Simulation summary

r2SCAN meta-GGA gives orthorhombic Pd₃CrO₆ [Cmmm] a states at the Fermi level of 0.076 per eV per atom. r2SCAN meta-GGA predicts that tetragonal Ti₅VAu₂ [P4̄m2] has a states at the Fermi level of 0.65 per eV per atom. r2SCAN meta-GGA predicts that tetragonal Ti₄Ir₅Al [P4/mmm] has a states at the Fermi level of 1.05 per eV per atom. r2SCAN meta-GGA predicts that monoclinic La₈RuIrPt₂ [P2/m] has a states at the Fermi level of 0.79 per eV per atom. r2SCAN meta-GGA gives LaPtAuAl5 [Imm2] a states at the Fermi level of 0.28 per eV per atom. r2SCAN meta-GGA predicts that tetragonal Ca₂Ni₄CuGe₃ [P4̄m2] has a states at the Fermi level of 0.59 per eV per atom. r2SCAN meta-GGA gives orthorhombic Sr₄CuAgN₂ [Amm2] a states at the Fermi level of 0.094 per eV per atom. r2SCAN+rVV10 predicts that tetragonal BaCrSe₂ [P4/nmm] has a states at the Fermi level of 0.058 per eV per atom. r2SCAN meta-GGA predicts that monoclinic Rh₄Si₃P [Pm] has a states at the Fermi level of 0.17 per eV per atom. r2SCAN+rVV10 gives monoclinic ZrTeSe [C2/m] a states at the Fermi level of 0.040 per eV per atom. r2SCAN meta-GGA gives tetragonal Sr₃Au₂ [P4/mbm] a states at the Fermi level of 0.75 per eV per atom. r2SCAN meta-GGA gives tetragonal tungsten bronze Ba₃Ta₅O₁₅ a states at the Fermi level of 0.10 per eV per atom. r2SCAN meta-GGA predicts that cubic Y₁₂Co₆Pt [Im3̄] has a states at the Fermi level of 0.83 per eV per atom. r2SCAN meta-GGA gives orthorhombic MgPt₂Ge [Cmcm] a states at the Fermi level of 0.23 per eV per atom. r2SCAN meta-GGA gives monoclinic Nb₄V₃Mo₄ [C2/m] a states at the Fermi level of 0.92 per eV per atom. r2SCAN meta-GGA gives tetragonal Mg₃Pd₁₂Cu [P4/mmm] a states at the Fermi level of 0.95 per eV per atom.